Simulation summary

Task: estimate the r2SCAN result for a sheet of TaS₂ (bilayer, parallel stacking, S over S).
Answer: WF 5.1 eV